First-principles data

At the DFT (r2SCAN) level, a (0001)-oriented Co3TmB2 surface in P6/mmm, no. 191 (terminated by half a layer of Co, with TmB2 beneath) shows an isotropic part of the surface stress tensor (positive for tension) of 1.1 N/m. According to DFT (r2SCAN), a (001)-oriented ZnPrSbO surface in P4/nmm, no. 129 (terminated by half a layer of Zn, with Sb beneath) has a surface energy σ of 0.93 J/m2. At the DFT (r2SCAN) level, the indium-vacancy pair (In_Cd–V_Te) in cubic CdTe shows a (+3/+1) transition level above the valence band of 0.07 eV and a (+1/-1) transition level above the valence band of 1.11 eV. At the r²SCAN with HSE06 band edges level, phosphorus incorporated on the sulfur sublattice (P_S) in hexagonal Ga2S3 in P61, no. 169 (at (0.0, 0.35, 0.87), Wyckoff 6a) shows a (+1/0) donor level above the valence band of 0.20 eV, a donor ionization energy (+1/0) of 2.72 eV, an acceptor ionization energy (0/-1) of 0.85 eV and a (0/-1) acceptor level below the conduction band of 2.08 eV. At the r²SCAN+U level, the (010) surface of Ni2SiO4 in Pnma (ending in half a plane of Ni over O, from the bulk band edges) shows an IP of 6.84 eV. At the DFT (r2SCAN) level, a (010)-oriented Sn4RhCoCa2 surface in Amm2, no. 38 (Sn4RhCoCa2-terminated, with Sn4RhCoCa2 beneath) shows a surface energy σ of 1.03 J/m2. At the DFT (r2SCAN) level, the (01-15) surface of Ba2CaC6O6N6 in R-3 (ending in O over O and N) shows a surface energy σ of 0.43 J/m2. At the DFT (r2SCAN) level, the lanthanum-strontium pair (La_Hf–Sr_Hf) in ZrHfO4 in Pc, no. 7 (compositionally ordered alloy) (remark: the host may rearrange around La_Hf–Sr_Hf(-1)) shows an acceptor ionization energy (0/-1) of 0.35 eV and a (-1/-3) transition level above the valence band of 0.58 eV.